First-principles data

formula & space group & case & theory & remark & Bader charge of the Pt atom (defect charge +2) [e] \\
\hline
MgSe4Zn3 & P-43m & Pt_i defect, ordered alloy & r2SCAN & this charge state isn't settled & -0.10 \\